Simulation summary

When intermetallic Zr2CuAl4 [Cmcm, #63] is calculated with r2SCAN, the mean interband ε2 from 800 to 2500 nm is 35. We ran r2SCAN on intermetallic Ti2Zn5Sn [Pbam, #55] and found that its mean interband ε2 from 800 to 2500 nm is 22. When intermetallic Ti3VIn2 [P-3m1, #164] is calculated with r2SCAN, the mean interband ε2 from 800 to 2500 nm is 29. We ran r2SCAN on Sr4PtN [C2/c] and found that its mean interband ε2 from 800 to 2500 nm is 18.